Computed values

Formula, Space group, Case, Theory, Average volume per atom [Å³ per atom]
IrNi3Ge2Si2, "Pm, #6", +3% isotropic strain within the (001) plane, PBE, 14.0